Q: What does r2SCAN give for an O atom (bonded to 2 In, 1 Ga and 1 Zn at 2.02 to 2.16 Å) in amorphous InGaZnO$_4$ (defect-free, melt-quenched sample 6) (remark: such values missed their lab check; a learned potential made the glass)?
A: The ¹⁷O C_Q is -3.05 MHz and the EFG asymmetry parameter η is 0.26.